Within PBEsol+DMFT, orthorhombic Rh3Ni in Fmmm is found to have a calculated Eg of 0.00 eV.
Within MACE-MPA-0 (machine-learned potential), Cu substituting for Nb (site 2 of 2) in NbSe2 in P63/mmc (1 in 12) (remark: doubtful: it includes the strain energy of another functional's geometry) is found to have a substitution energy of 3.30 eV.
A neutral Au vacancy (12-fold site) in SrAu3Sn2 in P-1 (24-atom cell) was studied in DFT-r2SCAN, where its average outward movement of the atoms coordinating the defect site equals -0.054 Å and its max. displacement of host atoms equals 0.243 Å.
Within DFT-r2SCAN, orthorhombic Ti5Ni3Pd3Al in Imm2 is found to have a mean atomic volume of 14.2 Å3/atom.